| Crystal | Space group | Case | Functional | Remark | Result |
|---|---|---|---|---|---|
| PuRh₂Si₂ | I4/mmm | +3% biaxial strain parallel to (100) | PBEsol+SOC | not the ground state | density of states within about 0.2 eV of the Fermi level 1.523 states/eV per atom; largest spin moment on one atom 4.594 μB; largest orbital moment on one atom, in size 2.596 μB |
| WCu3Ni4 | I4/mmm | - | PBEsol | - | density of states within about 0.2 eV of the Fermi level 0.645 states/eV per atom |
| TaB | Cmcm | -0.5% biaxial strain parallel to (001) | SOGGA | - | density of states within about 0.2 eV of the Fermi level 0.202 states/eV per atom; mean Fermi velocity 6.774 10⁵ m/s; energy relative to the unstrained cell 1.171 meV/atom; mean in-plane stress, positive in tension -3.302 GPa |
| La₂CuSn₆ | Amm2 | (001) in-plane biaxial strain of +3%, no out-of-plane cell relaxation | r2SCAN | - | density of states within about 0.2 eV of the Fermi level 0.298 states/eV per atom; energy relative to the unstrained cell 19.50 meV/atom; mean in-plane stress, positive in tension 3.713 GPa |
| BaRh₃Pb₂ | P6/mmm | - | AM05 | - | density of states within about 0.2 eV of the Fermi level 0.442 states/eV per atom |
| Ti6IrGa2 | P-62m | - | HSE06 | - | density of states within about 0.2 eV of the Fermi level 0.760 states/eV per atom |
| Heusler VCo₂Sn | - | - | r2SCAN | - | density of states within about 0.2 eV of the Fermi level 0.648 states/eV per atom; mean Fermi velocity 2.006 10⁵ m/s; spin polarisation near the Fermi level 99.98 %; largest spin moment on one atom 1.191 μB; Poisson's ratio (Hill average) 0.344; longitudinal speed of sound in a polycrystal 5.585 km/s |
| Ag₈Cu | C2/m | - | PBEsol | - | density of states within about 0.2 eV of the Fermi level 0.246 states/eV per atom |